First-principles data

We ran PET-MAD-S 1.6 (machine-learned potential) on SrMgZnGe₂ (space group I4̄m2) and found that its formation energy is -0.5 eV per atom.
We ran rev-vdW-DF2 on a (111) film of YSn3 (about 11 Å thick, with Pb for the outermost Sn) (remark: doubtful) and found that its density of states within about 0.2 eV of the Fermi level is 0.610 states/eV per atom.
When a (110)-oriented Co₇Ga₃ surface (space group C2/m) (7.6 Å thick) is calculated with optPBE-vdW, the density of states within about 0.2 eV of the Fermi level is 1.140 states/eV per atom, the spin polarisation near the Fermi level is -60.64 % and the largest spin moment on one atom is 1.744 μB.
When PdNi₅ (space group P6̄m2) is calculated with PBEsol+DMFT, the largest lasting moment of a d shell in the paramagnet is 0.470 μB, the largest instantaneous moment of a d shell is 1.049 μB and the mass enhancement of the quasiparticles is 2.554.
When Sr₃CaY₂O₆ (space group Cm) is calculated with DFT-HSE06, the formation energy is -2.8 eV per atom.
When In3N2P (space group P3m1) is calculated with r²SCAN+rVV10+SOC, the density of states within about 0.4 eV of the Fermi level is 0.066 states/eV per atom.
When the (010) face of barium titanate (BaTiO₃) (space group C2/c) (10.8 Å thick) is calculated with r²SCAN+D3(BJ)-ATM, the electron affinity is 1.5 eV. As measured, BaTiO3 (P4mm) has an electron affinity of 3.82 eV.
We ran rSCAN on Cu₂ZnGa₂Se₃S₂ (space group Cm) and found that its median energy of the optical transitions is 5.095 eV.
We ran DFT-PBEsol on the (001) face of coldwellite (Pd₃Ag₂S) (5.4 Å thick) and found that its density of states within about 0.2 eV of the Fermi level is 0.639 states/eV per atom.
When Zn substituting for Li in LiSr2SiO4F (space group P21/m) (1 in 4) is calculated with DFT-PBEsol, the net spin moment of the cell is 1 μB and the largest spin moment on one atom is 0.143 μB.
When FePdP (space group P4/nmm) is calculated with DFT (LDA), the calculated band gap is 0.0 eV.
When the (010) face of scandium(III) telluride (Sc₂Te₃) (space group C2/m) (12.2 Å thick) is calculated with r²SCAN+SOC (remark: doubtful: it includes the strain energy of another functional's geometry), the surface energy is 0.4 J/m².
We ran DFT-PBEsol on Fe₆Co (space group I4/mmm) and found that its volume is 11 Å³ per atom.
We ran TPSSh on a neutral I vacancy (site 2 of 2) in ThOI2 (space group R3m) (28-atom cell) and found that its calculated widest gap near the Fermi level is 1.861 eV and its largest spin moment on one atom is 0.084 μB.
When S substituting for As (next to 3 Al and 1 In) in In2Al2P3As (space group R3m) (1 in 6) is calculated with DFT-r2SCAN (remark: doubtful), the net spin moment of the cell is 0.499 μB and the largest spin moment on one atom is 0.046 μB.
When gallium-site germanium (site 2 of 5) in Ga₅AlAsSb₅ (space group P3m1) (1 out of 15) is calculated with DFT (LDA) (remark: doubtful: it includes the strain energy of another functional's geometry), the substitution energy is 0.9 eV.